Computed values

At the r2SCAN+rVV10, with independent particles level, CaMgBi (I4/mmm) shows a film k at 193 nm of 1.94, a film refractive index at 193 nm of 0.86 and a film thickness required to reach an optical density of 3 at 193 nm of 59 nm.